compound  space group  case  functional  density of states N(E) averaged over approximately E_F ± 0.4 eV [states/eV per atom]
intermetallic TaPt9Ga2  P4/mmm, tetragonal  neutral N interstitial (N_i), 24-atom host supercell  DFT-PBEsol  0.449